HSE06 on r2SCAN+rVV10 geometries predicts that a substrate-free HfO2 film with a thickness of 6 cation layers, cut parallel to the (100) plane of the polar Pca21 crystal (top and bottom surfaces each with 2 adsorbed H2O per 25 Å² cell, polar direction c) (remark: not checked against measurements; sensitive to the arrangement of H; the k-mesh can miss a band edge) has a VBM depth below the mean vacuum level of the two faces of 7.08 eV, an average electron affinity (EA) of the top and bottom surfaces of 0.82 eV and a calculated band gap Eg (counting any surface states) of 6.25 eV.